crystal  symmetry  case  method  electron affinity χ [eV]  observed
(110)-oriented tetragonal strontium stannate surface  -  terminated by Sr2O2 over O, from the bulk band edges  r2SCAN  2.1  -
(100)-oriented magnesium metavanadate surface  C2/c  terminated by O over O, V and O, from the bulk band edges  r2SCAN  6.5  -
(110)-oriented IrBiBa2O6 surface  P-1  terminated by O over 2 Ba, from the bulk band edges  r2SCAN  2.1  -
(011)-oriented monoclinic lanthanum vanadate surface  -  terminated by O over O and LaV, from the bulk band edges  r2SCAN  3.6  -
(011)-oriented CaGeSiO5 surface  C2/c  terminated by O over 2 O and CaO, from the bulk band edges  r2SCAN  2.7  -
(010)-oriented BiTe2Br4 surface  P-1  terminated by Te over Br, from the bulk band edges  HSE06  5.2  -
(010)-oriented GaYSr2Te5 surface  Cmc2_1  terminated by YTe over Te, from the bulk band edges  HSE06  4.1  -
(10-11)-oriented Cd2SrAs2 surface  P-3m1  terminated by Cd over As, from the bulk band edges  HSE06  3.1  -
SrCa4Se5  C2/m  (010) surface, ending in SrCa4Se5 over SrCa4Se5, from the bulk band edges  HSE06  2.3  -
(001)-oriented K3BP2 surface  C2/c  terminated by K over P, from the bulk band edges  r²SCAN+rVV10  0.5  -
(001)-oriented Al4MnZnSe8 surface  P-4  terminated by a half-occupied layer of Al over 2 Se and ZnAl, from the bulk band edges  HSE06  4.3  -
(101)-oriented AlMnYO5 surface  Pbam  terminated by a half-occupied layer of O over a half-occupied layer of Al, a half-occupied layer of Al, YO4, a half-occupied layer of O and 2 Mn, from the bulk band edges  r²SCAN+U  4.2  -
(210)-oriented B1 lead(II) sulfide surface  -  terminated by a half-occupied layer of PbS over PbS, from the bulk band edges  HSE06  3.6  PbS (Fm-3m): electron affinity 4.6 eV (300 K)
(111)-oriented cubic potassium hexafluoromanganate surface  -  terminated by K over 3 F, from the bulk band edges  HSE06  3.8  -
(11-1)-oriented calcium tungsten oxide surface  P2/c  terminated by O over O and O, from the bulk band edges  r2SCAN  3.9  -
(110)-oriented copper zinc tin sulfide surface  I-42m  terminated by ZnSnS2 over Cu2S2, from the bulk band edges  r2SCAN  5.0  -
(01-12)-oriented Na2HfO6H6 surface  R-3  terminated by H over O and Na, from the bulk band edges  r²SCAN+rVV10  0.3  -
(110)-oriented Zn2HgMgS4 surface  I-42m  terminated by Zn2S2 over MgHgS2, from the bulk band edges  HSE06  4.2  -
Cd5TeS4  I-4m2  (001) surface, ending in half a plane of Cd over S, Cd, S, Cd, S, Cd and S, from the bulk band edges  HSE06  4.2  -
Rb4Fe2O5  C2/c  (010) surface, ending in Rb over Rb and 2 O, from the bulk band edges  HSE06  -0.3  -
(100)-oriented Zn2Ge2AsP3 surface  C2  terminated by a half-occupied layer of AsP over ZnGe, from the bulk band edges  r2SCAN  4.0  -
orthorhombic Ag2SO4  Fddd  (001) surface, ending in 2 O over Ag2S, from the bulk band edges  r2SCAN  4.6  -
(20-1)-oriented rhenium(VI) oxytetrafluoride surface  C2/c  terminated by F over OF, from the bulk band edges  r²SCAN+rVV10  5.6  -
(100)-oriented C14H14Cl2N4Pb surface  P2/c  terminated by a half-occupied layer of Cl over a half-occupied layer of Pb, H, a half-occupied layer of Cl and C, from the bulk band edges  r²SCAN+rVV10  4.2  -